Computed values

At the DFT-LDA level, Hg2AsI(11-20) surface (R3m) (t_film = 4.4 Å) shows an E_surf of 0.16 J/m^2. At the GGA-PBE level, Ga3Al2As5 (R3m) shows a lattice constant a of 4.062 Å and a unit-cell edge length c of 49.67 Å. At the GGA-PBEsol level, Ta2NbN3(0 1 0) surface (Amm2) (t_film = 4.4 Å) shows an E_surf of 3.43 J/m^2. According to GGA-PBEsol, HfWN2(11-20) surface (P-6m2) (t_film = 8.8 Å) has an E_surf of 2.64 J/m^2.